MACE-MPA-0 (machine-learned potential) run on Bi2RuFeO6 (space group C2/m, #12), at 4.5 GPa finished: V/N = 13 Å³ per atom